First-principles data

4H-barium ruthenate [P6₃/mmc], iron replacing ruthenium (Fe_Ru), sublattice concentration 1/8 by GGA-PBEsol → density of electronic states g(E) within roughly 0.4 eV on either side of the Fermi level 0.532 states/eV per atom, degree of spin polarisation around EF 1.89 %, net spin magnetisation per cell 3.535 Bohr magnetons, largest atomic spin magnetic moment 3.333 Bohr magnetons
Sr₅RhAg₂ [P1̄], ruthenium replacing rhodium (Ru_Rh), sublattice concentration 1/4 by GGA-PBEsol → density of electronic states g(E) within roughly 0.4 eV on either side of the Fermi level 0.646 states/eV per atom
FeNi₁₄Si [P4/mmm], neutral nickel vacancy defect (Vac_Ni) (site 1 of 5), 32 atoms/cell by r²SCAN → density of electronic states g(E) within roughly 0.4 eV on either side of the Fermi level 0.909 states/eV per atom, degree of spin polarisation around EF -61.23 %, net spin magnetisation per cell 22.87 Bohr magnetons, largest atomic spin magnetic moment 3.146 Bohr magnetons
ScPdNiGa [F4̄3m], tantalum replacing scandium (Ta_Sc), sublattice concentration 1/8 by WC → density of electronic states g(E) within roughly 0.4 eV on either side of the Fermi level 0.598 states/eV per atom
SrPdGe₃ [I4mm], neutral strontium vacancy defect (Vac_Sr), 25 atoms/cell by HSE → density of electronic states g(E) within roughly 0.4 eV on either side of the Fermi level 0.328 states/eV per atom
L12 VPd₃, indium replacing vanadium (In_V), sublattice concentration 1/8 by r²SCAN+D3(BJ)-ATM → density of electronic states g(E) within roughly 0.4 eV on either side of the Fermi level 0.836 states/eV per atom, degree of spin polarisation around EF 52.98 %, largest atomic spin magnetic moment 1.757 Bohr magnetons
Y₄Zn₃Ga [R3̄m] by r²SCAN → density of electronic states g(E) within roughly 0.4 eV on either side of the Fermi level 0.690 states/eV per atom
Zr₇TaC₄N₄ [Pm], bismuth replacing zirconium (Bi_Zr) (site 3 of 7), sublattice concentration 1/21 by HSE → density of electronic states g(E) within roughly 0.4 eV on either side of the Fermi level 0.226 states/eV per atom
MoPt₂Si₃ [Pmc2₁], indium replacing silicon (In_Si) (next to 1 Mo, 5 Pt and 2 Si), sublattice concentration 1/12 by GGA-PBEsol → density of electronic states g(E) within roughly 0.4 eV on either side of the Fermi level 0.212 states/eV per atom
Ca₅Si₂Bi [Fmmm], neutral calcium-on-bismuth antisite defect (Ca_Bi), 32 atoms/cell by HISS → density of electronic states g(E) within roughly 0.4 eV on either side of the Fermi level 0.275 states/eV per atom
Ti₅Pd [Cmmm], tungsten replacing titanium (W_Ti) (site 3 of 3), W doping level: 10% by HSE → density of electronic states g(E) within roughly 0.4 eV on either side of the Fermi level 0.654 states/eV per atom
TiPtCu₄ [F4̄3m], scandium replacing titanium (Sc_Ti), sublattice concentration 1/4 by HSE → density of electronic states g(E) within roughly 0.4 eV on either side of the Fermi level 0.364 states/eV per atom
LaPtPdIn [R3m] by r²SCAN → density of electronic states g(E) within roughly 0.4 eV on either side of the Fermi level 0.477 states/eV per atom
Sc₂BiTe [R3m], neutral tellurium vacancy defect (Vac_Te), 28 atoms/cell by HSE → density of electronic states g(E) within roughly 0.4 eV on either side of the Fermi level 0.539 states/eV per atom
gamma-titanium aluminide, indium replacing titanium (In_Ti), sublattice concentration 1/16 by r²SCAN → density of electronic states g(E) within roughly 0.4 eV on either side of the Fermi level 0.759 states/eV per atom
Ba₂AgIn₃Sn₄ [C222], gallium replacing tin (Ga_Sn) (site 1 of 3), sublattice concentration 1/12 by GGA-PBEsol → density of electronic states g(E) within roughly 0.4 eV on either side of the Fermi level 0.359 states/eV per atom
L12 Pt3Ag [Pm-3m], V substituting for Ag, 1 in 8 by r²SCAN+SOC → density of electronic states g(E) within roughly 0.4 eV on either side of the Fermi level 0.889 states/eV per atom
Hf₅In [P4/mmm], scandium replacing hafnium (Sc_Hf) (site 3 of 3), sublattice concentration 1/20 by GGA-PBEsol → density of electronic states g(E) within roughly 0.4 eV on either side of the Fermi level 1.059 states/eV per atom
Mo₂CuAl₃ [P6₃/mmc] by HSE → density of electronic states g(E) within roughly 0.4 eV on either side of the Fermi level 0.344 states/eV per atom
WRh7 [Fm-3m], neutral B interstitial, 32-atom cell by mBEEF → density of electronic states g(E) within roughly 0.4 eV on either side of the Fermi level 0.983 states/eV per atom
Zr2RuGe2 [P4/mbm], neutral Zr-on-Ru antisite, 30-atom cell by GGA-PBEsol → density of electronic states g(E) within roughly 0.4 eV on either side of the Fermi level 0.545 states/eV per atom
Pd3Cu13 [Amm2], neutral Cu-on-Pd antisite (next to 11 Cu and 1 Pd), 32-atom cell by r²SCAN → density of electronic states g(E) within roughly 0.4 eV on either side of the Fermi level 0.287 states/eV per atom
Ti₃Pt₂PdZn₂Al [Amm2] by BEEF-vdW → density of electronic states g(E) within roughly 0.4 eV on either side of the Fermi level 0.701 states/eV per atom
TaIr₂ [Pnma] by GGA-PBEsol → density of electronic states g(E) within roughly 0.4 eV on either side of the Fermi level 0.558 states/eV per atom